Simulation summary

| compound | symmetry | system | theory | remark | 300 K Seebeck coefficient when doped to 1e+18 carriers per cubic centimeter [μV K⁻¹] | 300 K Seebeck coefficient when doped to 1e+19 carriers per cubic centimeter [μV K⁻¹] | 300 K Seebeck coefficient when doped to 1e+20 carriers per cubic centimeter [μV K⁻¹] | 300 K Seebeck coefficient when doped to 1e+21 carriers per cubic centimeter [μV K⁻¹] |
|---|---|---|---|---|---|---|---|---|
| BaYCuTe3 | Cmcm | holes | r2SCAN with spin–orbit coupling | The undoped crystal's own electrons and holes change the coefficient by 10 μV/K or more up to 10¹⁸ per cm³ at 600 K and up to 10¹⁹ at 900 K, and the second set's often at heavier doping and lower temperature too. Those values hang on the gap, and on giving electrons and holes the same relaxation time. r2SCAN usually makes a gap too narrow. HSE06 gives these bands a gap of 0.90 eV | 380 | 197 | 88 | 22 |